formula & space group & system & method & remark & result \\
\hline
monoclinic HfO$_{2}$ & P2$_{1}$/c & defect pair of fluorine on the oxygen site and an interstitial hydrogen atom (F$_{\mathrm{O}}$–H$_{\mathrm{i}}$), charge -2, at a 4-fold site of O, C1 symmetry, local vibrational mode: the 2nd highest of 3 & HSE06 at r²SCAN's lattice & - & harm. freq. 1407 cm^-1 \\
Cu_i in amorphous W$_{2}$N & - & relaxed from the largest voids, mean over sites & r2SCAN & a learned potential made the glass & Bader charge of Cu at rest 0.17 e; Bader volume of Cu at its equilibrium site 11.4 Å^3; μ(Cu) at the equilibrium site 0.0 Bohr magnetons; first-neighbour distance of the Cu atom at its local energy minimum 2.03 Å \\
indium gallium zinc oxide InGaZnO$_{4}$ & P2/m & defect pair of fluorine on the oxygen site and an interstitial fluorine atom (F$_{\mathrm{O}}$–F$_{\mathrm{i}}$), Ga and Zn ordered in rows, charge +2, spin 1, on the O site with 2 Ga and 2 Zn at a mean 1.99 Å, about C1 symmetry, nucleus: Zn with 5 O at 1.96 to 2.13 Å, 5.05 Å from the atom with the most spin & HSE06 & the defect's images may have set the spin's place; the isotropic part lacks core polarization & ⁶⁷Zn principal hyperfine coupling constant (smallest in magnitude) -12.4 MHz; ⁶⁷Zn HFC tensor eigenvalue of intermediate magnitude -13.9 MHz; ⁶⁷Zn A-tensor principal value (largest by magnitude) -15.0 MHz \\
Hf$_{0.5}$Zr$_{0.5}$O$_{2}$ (polar orthorhombic Pca2₁) doped with Y on 6.25% of the cation sublattice and charge-balanced by vacancies on 1.56% of O sites & - & (111) film at -2% biaxial strain, one quasi-random Hf15Zr15Y2O63 cell, uniform polarization reversal through the tetragonal structure & r²SCAN+rVV10 & not checked against measurements & switching barrier E$_{b}$ 44.7 meV per formula unit; relative energy of the reversed state (initial state = 0, dopants not redistributed) 20.1 meV per formula unit; switched charge density along c divided by two (P$_{s}$) 51.8 μC/cm2; out-of-plane spontaneous polarization 30.9 μC/cm2 \\
aqueous conversion of [Al(C3H2O4)(H2O)4]⁺ (octahedral, singlet, ligand bound by 2 carboxyl O) to [Al(C3H3O4)(OH)(H2O)4]⁺ (octahedral, singlet, ligand bound by 1 carboxyl O, protonated at carboxyl O) & - & balanced by liquid water; ligand, in any protonation state: malonate & ωB97M-V/SMD//B3LYP-D4 with no outer waters & not checked against measurements & standard Gibbs energy difference (products − reactants) at 25 °C 39.2 kJ/mol \\
reaction HBr* → Br* + H* on Si-terminated TiSi(210) (axes b < c < a) & - & - & rev-vdW-DF2 & this method missed its lab check; the saddle is mainly another motion than the bond's breaking & activation energy (E$_{a}$) relative to the adsorbed reactant state 0.05 eV; transition-state energy referenced to the vapour-phase reactant -0.48 eV \\
amorphous Al$_{2}$O$_{3}$ surface at a coverage of 7.2 F atoms per nm² & - & C atom (in CH3; bonded to 3 H, and to Al of the surface) of reacted InMe3 (split into C2H6In (on F) and CH3 (on Al)), coverage 0.90 per nm² & r²SCAN on r²SCAN+rVV10 geometries & one small patch, and a learned potential made the glass; the surface is metastable, as it has a lower form; other products may be lower & ground-state partial charge on C from Bader analysis -0.73 e; q$_{Bader}$(C) with the core hole (hole charge included) -1.39 e; gain in QTAIM electron population of the adsorbate due to the core hole (exaggerates the charge transfer) 0.17 \\
non-polar orthorhombic (Pbcn) Hf0.5Zr0.5O2 with Ge on 3.12% of the cation sites and uncompensated vacancies on 1.56% of the O sites & - & stress-free, one quasi-random Zr16Hf15GeO63 cell & PBEsol & not checked against measurements & relative energy with respect to the ferroelectric Pca2_1 phase 93.3 meV per formula unit \\